Simulation summary

reaction PtCl2(CO)2* → PtCl2(CO)* + CO* on Si-terminated PtSi(011) (axes b < a < c) precovered with 2.5 H per nm², slab cell with a surface area of 1.58 nm² by RPBE//rev-vdW-DF2 (remark: a lower path, on which other bonds change too, may exist; any barrier to entering the layer is left out) => energy of the transition state relative to the gas-phase reactant 0.03 eV
O interstitial near the m-ZrO2(001)/a-SiO2 interface, 4.1 Å deep in the amorphous SiO2 measured from interface #1, number of Si bonds 2 for charge 0 e and 2 for charge -2 e by DFT-r2SCAN (remark: one site in one model; a metastable level in HSE06; includes a wider rearrangement of the stack; the defect moves or rebonds away from this site; not converged with the cell's size; its depth differs with its charge; the same calculation in HSE06 missed its lab check) => transition level above valence band of monoclinic ZrO2 (-1/-2) 1.24 eV
OH-terminated amorphous Ta2O5 (4.7 OH nm⁻²), C atom (bonded to H and 2 C; one of 5 alike) of intact adsorbed aniline, areal coverage of 0.79 per square nanometer by r2SCAN+rVV10 (remark: one small patch, and a learned potential made the glass; the surface is metastable, as it has a lower form) => bond length C-H 1.09 Å, bond length C-C 1.39 Å, height above the adsorbate-free surface's top heavy atom -0.7 Å
H2* → 2 H* on aluminum-terminated RuAl(100) precovered with 5.6 iodine atoms per square nanometre, slab cell with a surface area of 1.07 nm² by harmonic transition-state theory on rev-vdW-DF2 (remark: this method missed its lab check on clean surfaces' barriers; a stray imaginary mode, so a lower structure may lie near) => log10 of the forward rate constant in s⁻¹ (200 °C) 0.3, log10 of the forward rate constant in s⁻¹ (300 °C) 1.9, log10 of the forward rate constant in s⁻¹ (400 °C) 3.0
amorphous oxide of In and Ga in the atomic ratio 1:1, O atom (bonded to 3 In and 1 Ga; 3.09 Å from the defect) at an O vacancy (charge 0; the missing O was bonded to 1 In and 2 Ga; nearest metals Ga at 1.5 Å, In at 1.6 Å, Ga at 2.6 Å, Ga at 3.3 Å and In at 3.4 Å) by DFT-r2SCAN (remark: not checked against measurements; a learned potential made the glass; with the core hole its sign may differ) => initial-state O 1s binding-energy shift (relative to its element's mean in the defect-free film) 0.64 eV, initial-state O 1s binding-energy shift (relative to the same atom without the defect) -0.17 eV
bare (010) face of beta-Ga2O3, surface O atom (bonded to 2 Ga, and to Al of the adsorbate; level with the adsorbate-free surface's top heavy atom) beside reacted AlCl3 (split into AlCl2 (on Ga and O) and Cl (on Ga)), areal coverage of 0.73 per square nanometer by r2SCAN+rVV10 (remark: the surface is metastable, as it has a lower form; other products may be lower) => shortest bond length O-Ga 1.90 Å, longest bond length O-Ga 1.93 Å, bond length O-Al (to the adsorbate) 1.75 Å
Ge(100)-(2×1), with one H on each dimer atom, etch step (*Ge)2GeF2 + HF(g) + NH3(g) → (*Ge)GeF3 + *GeH + NH3(g) (HF breaking the Ge-Ge back bond, with NH3 as the proton's relay; once the site has reacted with 1 HF), 1.28 nm² cell by transition-state theory on HSE06-D3(BJ)//r2SCAN+rVV10 with a ωB97M-V cluster correction (remark: r2SCAN+rVV10 missed its lab check on barriers) => log10 of the rate constant of crossing the barrier in s⁻¹ (from the adsorbed state, 25 °C) -13.1, log10 of the rate constant of crossing the barrier in s⁻¹ (from the adsorbed state, 250 °C) -2.2, log10 of the rate constant of crossing the barrier in s⁻¹ (from the adsorbed state, 600 °C) 3.6
Si2CN4 (space group Aea2), Ca on C's site by DFT-r2SCAN (remark: this charge state isn't settled) => distance from the Ca atom to its nearest neighbour, N (charge +2) 2.39 Å, displacement of the Ca atom from the lattice site (charge +2) 2.28 Å, distance from the Ca atom to its nearest neighbour, N (charge +1) 2.24 Å, displacement of the Ca atom from the lattice site (charge +1) 2.46 Å, distance from the Ca atom to its nearest neighbour, N (charge 0) 2.26 Å, displacement of the Ca atom from the lattice site (charge 0) 2.18 Å
CuAu-ordered GaAlAs2 (space group P-4m2), Ir on Ga's site, an ordered alloy by DFT-r2SCAN => distance from the Ir atom to its nearest neighbour, As (charge +2) 2.38 Å, displacement of the Ir atom from the lattice site (charge +2) 0.06 Å, distance from the Ir atom to its nearest neighbour, As (charge +1) 2.40 Å, displacement of the Ir atom from the lattice site (charge +1) 0.04 Å
single Mo atom adsorbed on Al(111) at a biaxial strain of −3% by DFT-PBEsol (remark: not checked against measurements; the adatom is metastable, as it's lower once it enters or rearranges the surface; functionals disagree on its spin) => hopping diffusion barrier in the easiest direction 0.441 eV, barrier for exchange with a surface atom 0.909 eV
exchange reaction SiF4(g) + SiCl(CH3)3(g) → SiClF3(g) + SiF(CH3)3(g) by CCSD(T)//ωB97X-D3(BJ) (remark: not checked against measurements) => activation enthalpy at 298 K (from separated reactants, singlet path) 170.4 kJ/mol
thermal ALD of TiSi2 on Si/Ti-terminated C54-TiSi2(131) (axes a < b < c) from Ti(N(CH3)2)3Cp, then SiH3CH3, doses: 10 Pa for 2 s then 100 Pa for 10 s, with 5 s purges by a mean-field microkinetic model on r2SCAN+rVV10//rev-vdW-DF2 (worse than guessing on published processes) (remark: this model missed its lab check; the precursor already loosens a ligand as it lands; the model has no sink for the precursor's carbon, so any that stays limits growth; saturation is unsure, as dense layers rebuild the surface; no growth of TiSi2, with solid SiC favoured; that may be false, as this functional puts deposition too far uphill) => net Si growth per cycle (400 °C) 0.00 atoms/nm², net Ti growth per cycle (400 °C) 0.00 atoms/nm²
Ga-on-Hf substitutional defect near the amorphous HfO2/amorphous InGaZn4O7 heterointerface, z = 1.0 Å into a-HfO2 (z = 0 at interface 1), bonding neighbors: 7 O by DFT-HSE06 (remark: one site in one model; includes a wider rearrangement of the stack; involves a charge at which the stack's own anions bond to each other; not converged with the cell's size; this method missed its lab check; includes rebonding) => mass-weighted displacement ΔQ between the charge states (+1/-1) 23.3 amu^½ Å
gas-phase conversion of Mo(CH3O)2Cl3 to Mo(CH3O)3Cl2 via protonolysis by CH3OH with release of HCl by transition-state theory with Eckart tunneling on PW6B95-D3(BJ)//ωB97X-D3(BJ) (remark: the same calculation in ωB97M-V missed its lab check on rates; overstated, as the saddle lies below the reactants) => log10 of the rate constant in cm³ molecule⁻¹ s⁻¹ (100 °C, high-pressure limit) -14.1, log10 of the rate constant in cm³ molecule⁻¹ s⁻¹ (200 °C, high-pressure limit) -14.2, log10 of the rate constant in cm³ molecule⁻¹ s⁻¹ (300 °C, high-pressure limit) -14.3, log10 of the rate constant in cm³ molecule⁻¹ s⁻¹ (400 °C, high-pressure limit) -14.3
amorphous In-Ga-Zn oxide (In:Ga:Zn = 2:1:3), O atom (bonded to 2 In, 1 Ga and 1 Zn at 1.90 to 2.20 Å), defect-free, quenched sample 5 by LAK on r2SCAN geometries (remark: such values missed their lab check; a learned potential made the glass) => quadrupole coupling C_Q of ¹⁷O 2.57 MHz
(Ca, Hf) co-doped layered hexagonal GaN with 16.7% Ca and 16.7% Hf on the cation sites, layers held flat, epitaxially strained to the (0001) plane of the wurtzite phase at -2% biaxial strain, single Ga32Ca8Hf8N48 SQS by r2SCAN+rVV10 (remark: not checked against measurements) => energy relative to the wurtzite film 416.4 meV per formula unit
one adsorbed chromium atom at a step with a triangular microfacet (B type) on the (111) surface of rhodium by transition-state theory on r2SCAN+rVV10 with PBEsol's prefactor (remark: this method missed its lab check on barriers; the slab's magnetism may be an artefact; the prefactor is assumed, and may be tenfold off) => rate per path of descending the step by exchange (25 °C) 97000 s⁻¹, rate per path of descending the step by exchange (100 °C) 3e+06 s⁻¹, rate per path of descending the step by exchange (250 °C) 1.5e+08 s⁻¹, rate per path of descending the step by exchange (400 °C) 1.3e+09 s⁻¹
bare NiO(100), etch step *OH + *OH → *O + H2O(g) (H2O forming from OH and a neighbouring OH; once the site has reacted with 2 HBr), 1.38 nm² cell by r2SCAN+rVV10 (remark: no Hubbard U; the initial surface may have a lower form) => zero-point correction to the activation barrier -0.01 eV
amorphous In-Ga-Zn oxide (In:Ga:Zn = 2:3:1), Zn atom (neighbours O at 1.91, 1.95, 2.10, 2.11 and 2.45 Å; nearest metal Ga at 2.93 Å; 3.05 Å from the defect) at interstitial H (charge +1; as a hydroxyl; nearest metals Ga at 2.5 Å, In at 2.7 Å, In at 2.9 Å, Zn at 3.1 Å and Ga at 3.1 Å) by LAK ΔSCF on r2SCAN geometries (remark: not checked against measurements; a learned potential made the glass; without the cell's charged background, about 0.2 eV higher per unit of positive charge) => core-level Zn 2p binding-energy shift (relative to its element's mean in the defect-free film) -0.09 eV
wurtzite AlN (space group P63mc), Tc on Al's site, net spin 0 μB at charge 0 and 1 μB at charge -1, in a metastable form at charge -1 by HISS (remark: such values missed their lab check) => relaxation energy (charge 0, from the geometry of charge -1) 0.86 eV, Huang Rhys factor (charge 0, from the geometry of charge -1) 12, effective phonon energy (charge 0, along the 0/-1 configuration coordinate) 68 meV, relaxation energy (charge -1, from the geometry of charge 0) 0.83 eV, Huang Rhys factor (charge -1, from the geometry of charge 0) 12, effective phonon energy (charge -1, along the 0/-1 configuration coordinate) 63 meV
gaseous RhO(acac)(cod), acac: acetylacetonate, cod: 1,5-cyclooctadiene by PW6B95-D3(BJ)//ωB97X-D3(BJ) (remark: the singlet is spin-contaminated, so the true gap may be twice this) => energy of the singlet relative to the triplet 22.7 kJ/mol
cubic dysprosium oxide, Fe_i by DFT-r2SCAN (remark: this charge state isn't settled) => Bader charge of the Fe atom (defect charge +4) 1.66 e
monoclinic HfO2 (space group P21/c), N on O's site next to interstitial Cu, charge 0, on the O site with 4 Hf at 2.14 to 2.25 Å, atom: Cu with 3 O at 1.90 to 2.40 Å, 1 N at 1.92 Å and 5 Hf at 2.56 to 2.83 Å, part of the defect by PBEsol ΔSCF on r2SCAN geometries (remark: such values missed their lab check, which had only other elements) => core-level Cu 2p binding-energy shift (relative to Cu on Hf's site at charge -3) 3.02 eV
SiHI2 adsorbed on Si-terminated Mo3Si(110) precovered with 3.7 PF3 per nm², 1.35 nm² cell by optB88-vdW//rev-vdW-DF2 (remark: the same calculation in rev-vdW-DF2 missed its lab check on clean surfaces; the layer rearranges into a higher form than its reference, and a lower one may exist; an adsorbed state may be short-lived) => formation energy (against HI(g), SiH4(g) and H2(g)) -2.58 eV, change in adsorption energy from the clean surface (positive if weaker) 0.74 eV